First-principles data

r²SCAN predicts that CaSrSSe in No. 160 has a min. optical phonon freq. at Γ (imag. as negative) of 120.4 cm-1, a directionally averaged lattice thermal conductivity κL at 300 K of 6.667 W m⁻¹ K⁻¹, a lattice thermal conductivity κ⊥ (normal to c) at 300 K of 6.880 W m⁻¹ K⁻¹, a κph ∥ c at 300 K of 6.240 W m⁻¹ K⁻¹ and an isotropic average of the lattice thermal conductivity tensor at 300 K in the absence of isotopic disorder of 6.857 W m⁻¹ K⁻¹.

r2SCAN+D3(BJ) predicts that CdBa2H6 in No. 225 (at the lattice parameters of Ba2MgH6) has a min. optical phonon freq. at Γ (imag. as negative) of 102.8 cm-1, a mean high-frequency relative permittivity of 5.184, a static refractive index n(0) averaged over directions of 2.277 and a linear birefringence (e-ray index minus o-ray index) of 0.000.

r²SCAN gives Al2Ga4NSb5 in No. 156 a min. optical phonon freq. at Γ (imag. as negative) of -110.0 cm-1.

r2SCAN+D3(BJ) predicts that InAg2BS4 in No. 82 (+2% equibiaxial strain in (001)) has a min. optical phonon freq. at Γ (imag. as negative) of 23.38 cm-1, a mean high-frequency relative permittivity of 6.799 and a static refractive index n(0) averaged over directions of 2.607.

PET-OMat-S (machine-learned potential) predicts that Ca3S2Te in No. 164 (-2.25% equibiaxial strain in (0001)) has a min. optical phonon freq. at Γ (imag. as negative) of 90.93 cm-1, a directionally averaged lattice thermal conductivity κL at 300 K of 5.674 W m⁻¹ K⁻¹, a lattice thermal conductivity κ⊥ (normal to c) at 300 K of 6.226 W m⁻¹ K⁻¹, a κph ∥ c at 300 K of 4.569 W m⁻¹ K⁻¹ and an isotropic average of the lattice thermal conductivity tensor at 300 K in the absence of isotopic disorder of 5.851 W m⁻¹ K⁻¹.

r²SCAN predicts that hexagonal WC in P-6m2 (-1.5% biaxial strain in the (11-20) plane) has a min. optical phonon freq. at Γ (imag. as negative) of 608.1 cm-1.

GGA-PBEsol gives GeS2 in No. 43 a min. optical phonon freq. at Γ (imag. as negative) of 28.75 cm-1, a mean high-frequency relative permittivity of 4.749 and a static refractive index n(0) averaged over directions of 2.179. When GeS2 (Fdd2) is measured, the refractive index is 2.25 (orthorhombic, single crystal, least principal value, yellow light).

r²SCAN predicts that L10 PtV ([001] axis strained uniaxially by -2%) has a min. optical phonon freq. at Γ (imag. as negative) of 179.5 cm-1.